Calculated properties

Q: What does r²SCAN give for the (01-15) surface of Ti4Mo3Co in R-3m?
A: The surface energy is 2.42 J/m².